Calculated properties

r2SCAN+rVV10 predicts that monoclinic C10H16I2N2O2 in P21/c has a mean C Bader volume of 11.0 Å^3, a mean H Bader volume of 3.9 Å^3, a mean O Bader volume of 17.5 Å^3, a mean N Bader volume of 13.0 Å^3 and a mean I Bader volume of 51.9 Å^3. r²SCAN gives tetragonal Ti2ZnAl in P4/mmm a mean Ti Bader volume of 12.6 Å^3, a mean Zn Bader volume of 18.6 Å^3 and a mean Al Bader volume of 19.6 Å^3. r2SCAN+rVV10 predicts that triclinic C12H12Fe2O8S2 in P-1 has a mean Fe Bader volume of 9.6 Å^3, a mean H Bader volume of 6.7 Å^3, a mean C Bader volume of 9.0 Å^3, a mean O Bader volume of 18.0 Å^3 and a mean S Bader volume of 22.1 Å^3. r2SCAN+rVV10 gives triclinic C30H22Cl2CuN2O12 in P-1 a mean N Bader volume of 12.2 Å^3, a mean H Bader volume of 5.7 Å^3, a mean Cu Bader volume of 9.7 Å^3, a mean C Bader volume of 10.4 Å^3, a mean O Bader volume of 16.0 Å^3 and a mean Cl Bader volume of 5.4 Å^3. r²SCAN gives cubic LiEu4B3N6 in Im-3m a mean Li Bader volume of 3.3 Å^3, a mean Eu Bader volume of 18.4 Å^3, a mean B Bader volume of 3.6 Å^3 and a mean N Bader volume of 18.1 Å^3. r2SCAN+rVV10 gives Ba3PdBi2 in Pnma a mean Ba Bader volume of 31.6 Å^3, a mean Pd Bader volume of 28.5 Å^3 and a mean Bi Bader volume of 50.3 Å^3. r2SCAN+rVV10 gives monoclinic RbTl2TcBr8 in P2/m a mean Rb Bader volume of 29.5 Å^3, a mean Tl Bader volume of 28.7 Å^3, a mean Tc Bader volume of 13.8 Å^3 and a mean Br Bader volume of 36.5 Å^3. r²SCAN gives cubic Zr4Rh2N in Fd-3m a mean Zr Bader volume of 14.3 Å^3, a mean Rh Bader volume of 24.7 Å^3 and a mean N Bader volume of 12.4 Å^3.